pristine Rh(111), surface Rh atom (bonded to 9 Rh, and to O of the adsorbate; 0.1 Å above the adsorbate-free surface's top heavy atom) beside reacted AlMe2(OiPr) (split into C4H10AlO (on Rh) and CH3 (on Rh)), surface coverage 1.01 nm⁻²
functional: r2SCAN on r2SCAN+rVV10 geometries
remark: other products may be lower
net Bader charge of the rhodium atom in the ground state: 0.12 e
Q<sub>Bader</sub> of Rh (final state, incl. core-hole charge): -0.01 e